DFT results

Al-terminated CsCl-type NiAl(111) with 7.8 O atoms per nm², deposited at random and annealed, ensemble average over 2 supercells, each 128 Å² in surface area; r2SCAN meta-GGA; mean Al-O bond length between added atoms and the substrate 1.77 Å; mean Ni-O bond length between added atoms and the substrate 2.04 Å